In the lab, AsS2Sb2 (paakkonenite, C2/m) at ambient pressure shows a density of 5.21 g/cm³. With r²SCAN+D3(BJ), we obtain for monoclinic AsS₂Sb₂ in C2/m (at a pressure of 3 GPa) a length of lattice vector a of 10.54 angstrom, a unit-cell parameter b of 3.917 angstrom, a c-axis length of 12.05 angstrom, a density of 5.605 g/cm³, an average distance from each atom to its closest neighbor of 2.457 angstrom and a distance from sulfur to the closest atom in its first coordination shell of 2.434 angstrom.
Calculations on trigonal Mg-Zn-Bi compound Mg₂ZnBi₂ in P3m1 with PBEsol (remark: without LO-TO splitting) yield a maximum zone-center phonon frequency (no LO-TO splitting) of 245 cm^-1.